First-principles data

Q: What does r2SCAN give for AuGa₆Sr (space group P4/mmm)?
A: The interband ε_2 at 3 eV is 20 and the interband ε_2 at 5 eV is 5.3.